Calculated properties

compound; space group; system; theory; remark; axial hyperfine parameter b of ⁹¹Zr (defined by A∥ = a + 2b) [MHz]
monoclinic ZrO2; P21/c; Hg on Zr's site, charge -1, spin 1/2, about C1 symmetry, nucleus: Zr with 7 O at 2.06 to 2.29 Å, 2.11 Å from the atom with the most spin; HSE06; "this charge is never the stable one; the isotropic part lacks core polarization"; -1.41